Calculated properties

Rb2NaTlCl6 (rubidium sodium thallium chloride) [P21/c]; r2SCAN+rVV10; E_form: -1.78 eV atom⁻¹
intermetallic CaMg2Ag4Zn [R-3m]; r2SCAN; λ at the reflectance dip: 510 nm; reflectance at the dip: 59 %
Zr5Ru4Zn [P4/mmm]; r2SCAN; partial DOS of Zr 4d states at E_F per eV and Zr atom: 0.20; partial DOS of Ru 4d states at E_F per eV and Ru atom: 0.12; partial DOS of Zn 3d states at E_F per eV and Zn atom: 0.003
MnBa3Sb2O9 [P-3m1]; r2SCAN+U shifted to the HSE06 gap; calculated E_onset − E_g: 0.88 eV; direct absorption onset at α = 10 μm⁻¹: 3.50 eV; direct absorption coefficient at 589 nm: 1.9 per μm; photovoltaic efficiency limit of a 0.5 μm film from direct optical transitions: 10.8 %
intermetallic Ti3MnIr2 [P4/mmm]; r2SCAN; DOS at E_F with SOC: 0.76 per eV per atom; spin-orbit-corrected cohesive energy E_coh: 5.71 eV atom⁻¹
ThBa2PoO6 [R-3]; r2SCAN; hole effective mass in the ab plane: 0.66 m₀; m_h* (∥ c): 0.63 m₀
Sr4N2I [R-3m]; r2SCAN+rVV10; atomic volume: 28.0 Å³/atom
La3PtIn3Ge2 (lanthanum platinum indium germanide) [P-62m]; r2SCAN; shear modulus of elasticity: 36.7 GPa; E: 94.5 GPa; Poisson's ratio σ: 0.29; crystallographic density D_x: 8.15 g/cm^3; bulk modulus −V(∂P/∂V): 73.0 GPa; universal anisotropy factor A_U: 0.90
intermetallic Ca3LaIr2 [C2/m]; r2SCAN; occupation n_5d per La atom: 2.3; occupied La 5d band center relative to the Fermi level: -2.15 eV; occupation n_4f per La atom: 0.2; occupied La 4f band center relative to the Fermi level: -1.61 eV; occupation n_5d per Ir atom: 8.5; occupied Ir 5d band center relative to the Fermi level: -2.07 eV
intermetallic LaPt [Cmcm]; r2SCAN; elastic tensor component C11: 120 GPa; elastic tensor component C12: 68.7 GPa; elastic tensor component C13: 75.6 GPa; elastic tensor component C22: 111 GPa; elastic tensor component C23: 86.3 GPa; elastic tensor component C33: 114 GPa
Cs4Mg3Cl10 [I4/mmm]; r2SCAN+rVV10; mean Cs Bader volume: 35.2 Å³; mean Mg Bader volume: 5.6 Å³; mean Cl Bader volume: 30.7 Å³
Na2(H6TeO6)(SO4) [Cc]; r2SCAN; main component V_zz of the EFG tensor at Te: -4.84 ×10²¹ V/m²; (V_xx − V_yy)/V_zz at the Te site: 0.63; main component V_zz of the EFG tensor at S: 1.20 ×10²¹ V/m²; (V_xx − V_yy)/V_zz at the S site: 0.82; absolute value of the nuclear quadrupole coupling constant of sulfur: 2.01 MHz; highest ν_NQR(S): 1.11 MHz